r2SCAN+U run on Cs2MgCrF6 [P4/mmm] finished: volume = 15.5 Å³/atom
r²SCAN run on O6 Ra1 Sr1 Th2 [Pmn2_1, orthorhombic] finished: density = 8.08 g/cm³, energy above competing phases = 52 meV/atom, cohesive energy = 6.80 eV/atom
r²SCAN run on Cr1 O3 Sr1 [P4/mmm, tetragonal] finished: density = 5.62 g/cm³, cohesive energy = 5.44 eV/atom, states at Fermi level = 0.12 per eV per atom
r2SCAN+U run on Fe1 La1 O3 [R-3, rhombohedral] finished: shear modulus = 39 GPa, Young's modulus = 107 GPa [experiment: Fe1 La1 O3 (Pnma): Young's modulus 213 GPa (ceramic)]